Simulation summary

| Formula | Symmetry | System | Functional | Result | experiment |
|---|---|---|---|---|---|
| VRh6Zn5 | Cmmm | - | r²SCAN | volume 13.3 Å³ per atom | - |
| La3MnW5ReO24 | P1 | - | HSE06 | calculated least direct gap 3.48 eV | - |
| SnHf3O8 | P2/c | - | r2SCAN, of the electrons alone, at long wavelengths | birefringence 0.062; refractive index 2.075 | - |
| Bi4Ca12Na3Se3Br9 | Pm-3n | substitutional Li on the Ca site | the study of a defect (r2SCAN, along one configuration coordinate) | width of the defect's emission band at half its height, at 300 K 0.37 eV; defect's Huang-Rhys factor 16.4 | - |
| Ba2Au12Ge7 | P-3 | - | r²SCAN | bulk modulus 86 GPa | - |
| NiGeP | P21/c | - | r²SCAN | volume 14.4 Å³ per atom | - |
| niobium tetratelluride (NbTe4) | P4/mcc | - | r2SCAN+rVV10 | net moment 0.00 μB per atom | - |
| α-NaFeO2 | R-3m | - | r²SCAN | density 4.37 g/cm³; energy above competing phases 53 meV/atom; cohesive energy 4.60 eV/atom | NaFeO2 (phase not stated): density = 4.05 g/cm³ |
| In4Ag11Sm5 | I4/m | - | r²SCAN | volume 21.6 Å³ per atom | - |
| GdBiV5O18As | C2 | - | r²SCAN | volume 15.1 Å³ per atom | - |
| divanadium pentoxide (V2O5) | P4/n | - | r2SCAN+D4 | exfoliation energy 30.0 meV/Å² | - |
| Y2RhCuAs2 | Pmmn | (010) surface | r²SCAN | work function 2.29 eV | - |